Computed values

Within GGA-PBEsol, Sn2SiGeN4 [Cm] is found to have a bulk modulus K of 124 GPa. monoclinic Y6Zn3SiGe2 [C2/m] was studied in PET-OMat-S (machine-learned potential), where its bulk modulus K equals 67 GPa. Within GGA-PBEsol, tetragonal La3AuZn2 [P4/mmm] is found to have a bulk modulus K of 59 GPa. Within PET-MAD-S 1.6 (machine-learned potential), InAl2PSb2 [P3m1] is found to have a bulk modulus K of 55 GPa. hexagonal Ba2AgHg3Ga6 [P-6m2] was studied in GGA-PBEsol, where its bulk modulus K equals 52 GPa. Within MACE-MPA-0 (machine-learned potential), monoclinic Ag2Al2SO3 [C2] is found to have a bulk modulus K of 74 GPa. Bi6SeS5Te3 [Cm] was studied in PET-OMat-S+D3(BJ) (machine-learned potential), where its bulk modulus K equals 31 GPa. Ca3TaNb3N8 [R-3m] was studied in GGA-PBEsol, where its bulk modulus K equals 185 GPa. Within SevenNet-0 (machine-learned potential), monoclinic YLuSb2O8 [C2] is found to have a bulk modulus K of 144 GPa. Within GGA-PBEsol, monoclinic AlB2P2As [C2] is found to have a bulk modulus K of 122 GPa. Within PET-OMAD-S (machine-learned potential), Ba3Mg4La [P4/mmm] is found to have a bulk modulus K of 20 GPa. WIrO4 [Cmmm] was studied in PET-OMat-S (machine-learned potential) (remark: doubtful: it relaxed to a cell whose proportions differ from the given one's by over 8%), where its bulk modulus K equals 244 GPa. Within PET-MAD-S 1.6 (machine-learned potential), monoclinic Cd4ZnSTeSe3 [C2] is found to have a bulk modulus K of 50 GPa. MgHgZn2Te3Se [P1] was studied in PET-MAD-S 1.6+D3(BJ) (machine-learned potential), where its bulk modulus K equals 47 GPa. Ta3V2Si [Cmmm] was studied in PET-OMat-S (machine-learned potential), where its bulk modulus K equals 184 GPa. Within HISS, cubic Ba2UNiO6 [Fm-3m] (remark: doubtful) is found to have a bulk modulus K of 133 GPa. Within MACE-MPA-0+D3(BJ) (machine-learned potential), monoclinic BiSbSe2Cl2 [Pm] is found to have a bulk modulus K of 16 GPa. tetragonal MnAlSi [I4mm] was studied in PET-OMat-S (machine-learned potential), where its bulk modulus K equals 179 GPa. Within GGA-PBEsol, trigonal Ag3Al2GaS6 [P31m] is found to have a bulk modulus K of 86 GPa. Ba4Ga6Al8SiGe [I-42m] was studied in MACE-MPA-0 (machine-learned potential), where its bulk modulus K equals 52 GPa. Within SevenNet-l3i5 (machine-learned potential), rhombohedral HfTi2C2 [R-3m] is found to have a bulk modulus K of 167 GPa. BeCdZnTe3 [P3m1] was studied in GGA-PBEsol, where its bulk modulus K equals 49 GPa. triclinic As5P3 [P1] was studied in r2SCAN+D3(BJ), where its bulk modulus K equals 33 GPa. monoclinic Al5AsP3Sb [Cm] was studied in MACE-MPA-0 (machine-learned potential), where its bulk modulus K equals 84 GPa.